According to HSE06 ΔSCF on r²SCAN+rVV10 geometries, an O atom (bonded to C, and to Zn of the surface) of intact adsorbed Mo(CO)6 on bare a-InGaZnO₄ (coverage 0.86 per nm²) (remark: not checked against measurements; one small patch, and a learned potential made the glass) has a core-level O 1s binding-energy shift (relative to O bonded to C in gaseous hexacarbonylmolybdenum) of -0.05 eV.
At the r²SCAN+rVV10 level, a C atom (in a molecule with no bond to the surface; bonded to H, 2 C and Ru; C-C 1.41 to 1.42 Å, C-Ru 2.22 Å; one of 6 alike) of intact adsorbed (benzene)(1,3-cyclohexadiene)ruthenium on (101)-oriented α-cristobalite SiO₂ with a single-silanol surface concentration of 4.9 × 10¹⁴ cm⁻² (coverage 0.61 per nm²) shows a d_C-H of 1.08 Å and a height above the topmost non-hydrogen atom of the adsorbate-free surface of 2.1 Å.